Simulation summary

When N on O's site with added H near the interface of amorphous SiO2 on amorphous InGaZnO4 (6.3 Å into the amorphous InGaZnO4 from interface 2) is calculated with TASK (remark: one site in one model; a metastable level in HSE06; the glass itself may hold the carrier; the passivant doesn't stay bonded at the defect; includes a wider rearrangement of the stack; an unsure charge correction; the same calculation in HSE06 missed its lab check), the transition level above valence band of amorphous InGaZnO4 (+5/+4) is 0.97 eV and the transition level above valence band of amorphous InGaZnO4 (+4/+3) is 0.92 eV.

We ran TASK on substitutional nitrogen (N_O) with additional hydrogen near the a-Al$_2$O$_3$/a-InGaZnO$_4$ heterointerface (0.2 Å into the amorphous InGaZnO4 from interface 1) (remark: one site in one model; a metastable level in HSE06; the passivant doesn't stay bonded at the defect; includes a wider rearrangement of the stack; its depth differs with its charge; the same calculation in HSE06 missed its lab check) and found that its transition level above valence band of amorphous InGaZnO4 (+5/+4) is 1.42 eV.